Simulation summary

- amorphous In-Ga-O with In:Ga = 2:1, O atom (neighbours Ga at 1.92 Å (which has 6 O), Ga at 1.97 Å (5 O), In at 2.06 Å (5 O); 2.52 Å from the defect) at an O vacancy (charge 0; the missing O was bonded to 2 In and 1 Ga; nearest metals Ga at 1.5 Å, In at 1.9 Å, In at 2.4 Å, In at 3.2 Å and Ga at 3.3 Å), broadening = 1 eV, energy calibrated to expt. ZnO peak: r2SCAN with a full core hole (remark: not checked against measurements; a learned potential made the glass) O K-edge absorption cross section at the 1st of 3 peaks 0.95 Mb, O K-edge absorption cross section at the 2nd of 3 peaks 0.71 Mb, σ_peak (O K-edge XAS, peak 3 of 3) 0.83 Mb
- amorphous InGaZnO4 of low density (5.24 g/cm³), O atom (neighbours Ga at 1.91 Å (which has 5 O), In at 2.03 Å (5 O), In at 2.15 Å (7 O), In at 2.51 Å (6 O)), defect-free, quenched sample 2, 1 eV broadening, energy scale calibrated to ZnO's measured peak: r2SCAN with a full core hole (remark: not checked against measurements; a learned potential made the glass) O K-edge absorption cross section at the 1st of 4 peaks 1.19 Mb, O K-edge absorption cross section at the 2nd of 4 peaks 0.69 Mb, σ_peak (O K-edge XAS, peak 3 of 4) 0.70 Mb, O K-edge XAS intensity at the top of peak 4 of 4 (as a cross section) 0.43 Mb